When In₂AlAsSb₂ (No. 156) (+1.6% (0001) biaxial strain, out-of-plane dimension fixed) is calculated with PBEsol (remark: doubtful), the DOS near EF (about ±0.2 eV) is 0.048 states/eV per atom.
When MoSb₂ (No. 58) (-0.8% (001) biaxial strain) is calculated with PBEsol, the DOS near EF (about ±0.2 eV) is 0.772 states/eV per atom, the strain-induced change in total energy is 2.176 meV/atom and the average in-plane stress (tensile positive) is -1.930 GPa.
When BaSr₃ (No. 225) is calculated with PBE, the DOS near EF (about ±0.2 eV) is 1.376 states/eV per atom, the ⟨vF⟩ is 2.338 10⁵ m/s, the polycrystalline shear modulus in the Voigt-Reuss-Hill approximation is 10.99 GPa, the Hill Young's modulus EH is 27.19 GPa, the c11 is 26.08 GPa and the c12 is 12.84 GPa.
We ran PBEsol on PdNi7 (P2/m) (+3% biaxial strain in the (001) plane, other dimensions held) and found that its DOS near EF (about ±0.2 eV) is 1.744 states/eV per atom, its degree of spin polarisation around EF is -80.21 %, its maximum spin magnetic moment on a single atom is 0.695 Bohr magnetons, its strain-induced change in total energy is 28.95 meV/atom and its average in-plane stress (tensile positive) is 13.15 GPa.
We ran r2SCAN on MoIrGe₂ (No. 4) (-2.4% (001) biaxial strain) and found that its DOS near EF (about ±0.2 eV) is 0.552 states/eV per atom.
When cubic perovskite BaCrO3 (Pm-3m) is calculated with LDA (remark: not the ground state), the DOS near EF (about ±0.2 eV) is 0.734 states/eV per atom, the degree of spin polarisation around EF is 83.78 % and the maximum spin magnetic moment on a single atom is 1.697 Bohr magnetons.
When Au4TiS4 (I-42m) is calculated with PBE, the DOS near EF (about ±0.2 eV) is 0.046 states/eV per atom.
We ran PBEsol on Cd5SeTe4 (I4/mmm) (at 2 GPa) and found that its DOS near EF (about ±0.2 eV) is 0.416 states/eV per atom.